| compound | symmetry | method | result |
|---|---|---|---|
| MgY2InO | P4/mmm | DFT-HSE06 | mean density of states in a window of roughly ±0.4 eV centred on E_F 0.411 states/eV per atom; Γ-point frequency of the computational cell's topmost phonon branch 375.6 cm^-1 |
| YZr₂Rh₃ intermetallic | #123 | DFT-HSE06 | mean density of states in a window of roughly ±0.4 eV centred on E_F 0.564 states/eV per atom |